Computed values

We ran r2SCAN on Nb3Fe3Al2 in R-3m and found that its density is 7.09 g/cm³, its energy above competing phases is 36 meV/atom, its cohesive energy is 5.28 eV/atom and its states at Fermi level is 0.83 per eV per atom. When OsRh31Ge16 in Pm is calculated with r2SCAN, the density is 11.20 g/cm³, the energy above competing phases is 62 meV/atom, the cohesive energy is 5.38 eV/atom and the states at Fermi level is 0.75 per eV per atom. We ran r2SCAN on CsNa2Ba2H5Br2 in I4/mmm and found that its density is 3.82 g/cm³, its energy above competing phases is 30 meV/atom and its cohesive energy is 2.76 eV/atom. When MnTiN2 in P4/mmm is calculated with r2SCAN, the density is 5.79 g/cm³, the energy above competing phases is 0 meV/atom, the cohesive energy is 5.64 eV/atom and the states at Fermi level is 0.34 per eV per atom. We ran PBEsol on SrTi2N3 in Immm and found that its density is 5.10 g/cm³, its energy above competing phases is 42 meV/atom and its states at Fermi level is 0.34 per eV per atom. When Nd(IO3)3 in P21/c is calculated with r2SCAN, the density is 5.50 g/cm³ and the energy above competing phases is -109 meV/atom. Experimentally, Nd(IO3)3 (phase not stated) has a density of 5.44 g/cm³ (calculated X-ray density). We ran r2SCAN on Y8HfN11 in P4mm and found that its density is 5.81 g/cm³, its cohesive energy is 6.31 eV/atom and its states at Fermi level is 0.187 per eV per atom. We ran r2SCAN on Hf4Ti3In2PbB6N2 in R-3m and found that its density is 9.54 g/cm³, its energy above competing phases is 50 meV/atom, its cohesive energy is 6.23 eV/atom and its states at Fermi level is 0.34 per eV per atom. When NiZr2N2Se2 in R-3m is calculated with r2SCAN, the density is 6.47 g/cm³, the energy above competing phases is 15 meV/atom and the cohesive energy is 5.82 eV/atom. We ran r2SCAN on CsPa2P3 in P-3m1 and found that its density is 6.89 g/cm³, its energy above competing phases is 21 meV/atom, its cohesive energy is 5.07 eV/atom and its states at Fermi level is 0.85 per eV per atom. We ran r2SCAN+rVV10 on TlYS2 in R-3m and found that its density is 5.76 g/cm³, its energy above competing phases is -38 meV/atom and its cohesive energy is 4.95 eV/atom. We ran PBEsol on CeSnGe in Cmcm and found that its density is 7.67 g/cm³, its energy above competing phases is 56 meV/atom and its states at Fermi level is 1.51 per eV per atom. We ran r2SCAN+rVV10 on bismuthinite (Bi2S3) and found that its density is 6.81 g/cm³, its energy above competing phases is -83 meV/atom and its cohesive energy is 3.32 eV/atom. In experiments on Bi2S3 (Pnma), the density is 6.57 g/cm³ (bismuthinite, average for natural mineral samples) and the cohesive energy is 1393.7 kJ/mol (298.15 K, enthalpy of atomisation at 298 K). When LaMgPd2Al in P4/nmm is calculated with r2SCAN, the density is 6.45 g/cm³, the energy above competing phases is 18 meV/atom, the cohesive energy is 4.26 eV/atom and the states at Fermi level is 0.59 per eV per atom. We ran r2SCAN on Ti2Si3Se in Cmcm and found that its density is 4.41 g/cm³, its cohesive energy is 4.93 eV/atom and its states at Fermi level is 0.444 per eV per atom. When Pd2Cu3Hg2 in Cmmm is calculated with r2SCAN, the density is 12.31 g/cm³, the energy above competing phases is 54 meV/atom, the cohesive energy is 3.05 eV/atom and the states at Fermi level is 0.32 per eV per atom.